Computed values

compound, case, method, remark, WF [eV]
TiSnSe2Te2, sheet, r2SCAN meta-GGA, doubtful, 5.53